compound  system  theory  remark  log10 of the forward rate constant in s⁻¹ (200 °C)  log10 of the forward rate constant in s⁻¹ (300 °C)  log10 of the forward rate constant in s⁻¹ (400 °C)  log10 of the backward rate constant in s⁻¹ (300 °C, per site at unit coverages)
reaction Al(Me-amd)I* → Al(Me-amd)* + I* on Al-terminated NiAl(100)  Me-amd: N,N'-dimethylacetamidinate  harmonic transition-state theory on optB88-vdW//rev-vdW-DF2  the same calculation in rev-vdW-DF2 missed its lab check on barriers  7.4  8.3  9.0  7.0